compound, space group, method, spin moment at the Ce site [μ_B], spin moment at the Co site [μ_B]
CeCoIn₅, P4/mmm, LDA, 0.46, 0.01